Calculated properties

Task: estimate the MACE-MPA-0 (machine-learned potential) result for ordered Mg0.5Zn0.5Al2O4 (F-43m).
Answer: bulk modulus 192 GPa

Task: estimate the SevenNet-0 (machine-learned potential) result for an ordered Mg0.4Zn0.6S0.6Se0.4(11-20) slab (R3m) (5.9 Å film).
Answer: surface energy 0.5 J/m²

Q: What does GGA-PBEsol give for Mn substituting for Mo in MoB (C2/c) (1 in 14)?
A: The substitution energy is 0.4 eV.

Task: estimate the GGA-PBE result for As substituting for Si in C40 NbSi2 (P6222) (5.56% As).
Answer: density of states within about 0.4 eV of the Fermi level 0.332 states/eV per atom

Task: estimate the MACE-MPA-0 (machine-learned potential) result for the (001) surface of Co (Fm-3m) (19.4 Å film).
Answer: surface energy 2.6 J/m²
Measurements on Co (Fm-3m) find a mean surface energy of 2.282 J/m² (high temperature, near melting point).

Q: What does LDA give for ordered Si0.75Ge0.25O2 (C2) (remark: doubtful: it includes the strain energy of another functional's geometry)?
A: The energy of mixing from SiO2 and GeO2 in the P41212 structure is 6.532 meV/atom.

Task: estimate the GGA-PBEsol result for MnCoB4 (Pmm2).
Answer: density of states within about 0.2 eV of the Fermi level 0.265 states/eV per atom, shear modulus (Hill average) 165.1 GPa, Young's modulus (Hill average) 415.4 GPa, Poisson's ratio (Hill average) 0.258, longitudinal speed of sound in a polycrystal 9.409 km/s and transverse speed of sound in a polycrystal 5.371 km/s

Task: estimate the GGA-PBEsol result for In2AlN2As (Pm).
Answer: density of states within about 0.4 eV of the Fermi level 0.117 states/eV per atom

Q: What does r2SCAN+rVV10 give for Mo substituting for Ta in AgTaS3 (Cmcm) (1 in 6) (remark: doubtful: it includes the strain energy of another functional's geometry)?
A: The substitution energy is 2.1 eV.

Task: estimate the GGA-PBE result for pyrite-type OsS2 (Pa-3).
Answer: lattice constant a 5.661 Å, density 9.311 g/cm³, mean distance to the nearest neighbour 2.310 Å and shortest distance between two atoms 2.284 Å
Experiment gives OsS2 (Pa-3) a = 5.63 Å (C2 (pyrite type), diffraction) and a density of 9.47 g/cm³ (cubic).

Q: What does EAM (force field) give for Co3Al (Pm-3m)?
A: The volume is 12 Å³ per atom.

Task: estimate the GGA-PBEsol result for a PdNiSi2(001) slab (P2_1) (13.9 Å film).
Answer: surface energy 0.8 J/m²

Task: estimate the RPBE result for an ordered Zr0.5Ti0.5O2(100) slab (Pmma) (5.8 Å film).
Answer: ionization energy 6.3 eV

Task: estimate the GGA-PBEsol result for a neutral Cu-on-Ga antisite in ordered CuGa0.5Al0.5O2 (P-3m1) (under -1.2% of biaxial strain in the (0001) plane, 32-atom cell) (remark: doubtful: the moment doesn't fit the electron count, so bands are partly filled on this k-mesh).
Answer: net spin moment of the cell 1.639 μB and largest spin moment on one atom 0.697 μB

Q: What does GGA-PBE give for CdZn2S2Se (F222)?
A: The lattice constant a is 5.680 Å, the lattice constant b is 5.684 Å, the lattice constant c is 17.24 Å, the density is 4.610 g/cm³, the mean distance to the nearest neighbour is 2.429 Å and the mean distance from Cd to its 4 nearest neighbours is 2.555 Å.

Task: estimate the HSE06@PBE result for wurtzite ZnS.
Answer: calculated smallest direct gap 3.196 eV
When ZnS (P63mc) is measured, the band gap is 3.91 eV (2H, 2 K, gap at Gamma).